DFT results

Formula, Symmetry, System, Functional, Valence band maximum below the vacuum level [eV]
orthorhombic FrCuO2, Cmcm, "(100) facet, t_film = 8.2 Å", r2SCAN, 3.74